Simulation summary

the dissociative attachment of a free electron to SiH2(C2H4) (gas phase, products SiH(C2H4)⁻ and H) was studied in ωB97M-V//ωB97X-D3(BJ) (remark: not checked against measurements), where its thermochemical threshold at 0 K equals 2.19 eV.
Within ωB97M-V//ωB97X-D3(BJ), gas-phase negative ion formation via e⁻ + WCl3Br → WCl2Br + Cl⁻ (remark: not checked against measurements) is found to have a thermochemical threshold at 0 K of 0.23 eV.
Within CCSD(T)//ωB97X-D3(BJ), the gas-phase dissociative electron attachment e⁻ + BMe2(PH3) → BMe2⁻ + PH3 (remark: not checked against measurements) is found to have a thermochemical threshold at 0 K of 0.72 eV.
Within ωB97M-V//ωB97X-D3(BJ), the gas-phase ion-pair dissociation e⁻ + SiCl3(NCO) → SiCl2(NCO)⁺ + Cl⁻ + e⁻ (remark: not checked against measurements) is found to have a thermochemical threshold at 0 K of 8.76 eV.
gas-phase negative ion formation via e⁻ + GaHI → GaI + H⁻ was studied in ωB97M-V//ωB97X-D3(BJ) (remark: not checked against measurements), where its thermochemical threshold at 0 K equals 0.26 eV.
Within B2GP-PLYP-D3(BJ)//ωB97X-D3(BJ), the gas-phase dissociative ionization e⁻ + Sn(OH)(dmap) → Sn(OH) + dmap⁺ (rearranged) + 2 e⁻ (dmap: 1-dimethylamino-2-propoxo) (remark: not checked against measurements) is found to have a thermochemical threshold at 0 K of 9.02 eV.
Within B2GP-PLYP-D3(BJ)//ωB97X-D3(BJ), the dissociative attachment of a free electron to HfH2F2 (gas phase, products HfHF2⁻ and H) (remark: not checked against measurements) is found to have a thermochemical threshold at 0 K of 2.48 eV.
Within CCSD(T)//ωB97X-D3(BJ), the gas-phase dissociative electron attachment e⁻ + Zr(NH2)(NMe2) → Zr(NH2)⁻ + NMe2 (remark: not checked against measurements; a ground state's spin is unsure) is found to have a thermochemical threshold at 0 K of 3.35 eV.
Within r2SCAN-D4//ωB97X-D3(BJ), F⁺ fragment ion production via e⁻ + CHFBrI → CHBrI + F⁺ + 2e⁻ in the gas phase is found to have a thermochemical threshold at 0 K of 21.92 eV.
Within r2SCAN-D4//ωB97X-D3(BJ), the gas-phase dissociative electron attachment e⁻ + Sc(SiMe3)Cl2 → Sc(SiMe3)Cl⁻ + Cl (remark: not checked against measurements; a ground state's spin is unsure) is found to have a thermochemical threshold at 0 K of 4.10 eV.
the gas-phase dissociative electron attachment e⁻ + CF3CH2CH3 → CF3 + C2H5⁻ (parent molecule: 1,1,1-trifluoropropane) was studied in r2SCAN-D4//ωB97X-D3(BJ) (remark: not checked against measurements), where its thermochemical threshold at 0 K equals 4.37 eV.
Within ωB97M-V//ωB97X-D3(BJ), electron attachment to an isolated Co(SiCl3)(CO)4 molecule with dissociation into neutral Co(CO)4 and the SiCl3⁻ anion (remark: not checked against measurements; the double hybrid and the other functionals disagree) is found to have a thermochemical threshold at 0 K of -0.47 eV.
the gas-phase dissociative ionization e⁻ + Rh(NMe2) → Rh⁺ + NMe2 + 2 e⁻ was studied in B2GP-PLYP-D3(BJ)//ωB97X-D3(BJ) (remark: not checked against measurements; an atom's spin-orbit lowering may be too small), where its thermochemical threshold at 0 K equals 9.60 eV.
the gas-phase dissociative ionization e⁻ + Sr(OH)2 → Sr(OH)⁺ + OH + 2 e⁻ was studied in ωB97M-V//ωB97X-D3(BJ) (remark: not checked against measurements), where its thermochemical threshold at 0 K equals 9.50 eV.
the gas-phase ion-pair dissociation e⁻ + GeCl2(NH3) → GeCl(NH3)⁺ + Cl⁻ + e⁻ was studied in ωB97M-V//ωB97X-D3(BJ) (remark: not checked against measurements), where its thermochemical threshold at 0 K equals 6.82 eV.
Within r2SCAN-D4//ωB97X-D3(BJ), the gas-phase dissociative ionization e⁻ + NbF5(PH3) → NbF5 + PH3⁺ + 2 e⁻ (remark: not checked against measurements) is found to have a thermochemical threshold at 0 K of 10.14 eV.
the gas-phase ion-pair formation e⁻ + Al(dmae) → Al⁺ + dmae⁻ + e⁻ (dmae: 2-dimethylaminoethoxo) was studied in B2GP-PLYP-D3(BJ)//ωB97X-D3(BJ) (remark: not checked against measurements), where its thermochemical threshold at 0 K equals 9.44 eV.
the gas-phase dissociative ionization e⁻ + SnCl(OMe) → Sn(OMe)⁺ + Cl + 2 e⁻ was studied in r2SCAN-D4//ωB97X-D3(BJ) (remark: not checked against measurements), where its thermochemical threshold at 0 K equals 10.69 eV.
Within B2GP-PLYP-D3(BJ)//ωB97X-D3(BJ), the gas-phase dissociative electron attachment e⁻ + IrMeF2 → IrMeF + F⁻ (remark: not checked against measurements; a ground state's spin is unsure) is found to have a thermochemical threshold at 0 K of 1.14 eV.
Within PBE0-D3(BJ)//ωB97X-D3(BJ), the gas-phase dissociative electron attachment e⁻ + Si(NMe2)2(NEtMe) → Si(NMe2)2 + NEtMe⁻ (remark: not checked against measurements) is found to have a thermochemical threshold at 0 K of 1.52 eV.
Within ωB97M-V//ωB97X-D3(BJ), I⁺ fragment ion production via e⁻ + MnI(CO) → Mn(CO) + I⁺ + 2e⁻ in the gas phase (remark: not checked against measurements; includes a large, rough spin-orbit shift; a ligand is only loosely held, with no true bond) is found to have a thermochemical threshold at 0 K of 12.93 eV.
Cl⁺ fragment ion production via e⁻ + SiH2FCl → SiH2F + Cl⁺ + 2e⁻ in the gas phase was studied in ωB97M-V//ωB97X-D3(BJ) (remark: not checked against measurements), where its thermochemical threshold at 0 K equals 17.94 eV.
the gas-phase ion-pair formation e⁻ + ReO(NMe2) → ReO⁻ + NMe2⁺ + e⁻ was studied in PBE0-D3(BJ)//ωB97X-D3(BJ) (remark: not checked against measurements; a ground state's spin is unsure; the ion is taken intact, though it has a lower isomer), where its thermochemical threshold at 0 K equals 11.07 eV.
the gas-phase dissociative electron attachment e⁻ + InCl2(SMe) → InCl(SMe) + Cl⁻ was studied in B2GP-PLYP-D3(BJ)//ωB97X-D3(BJ) (remark: not checked against measurements), where its thermochemical threshold at 0 K equals 0.20 eV.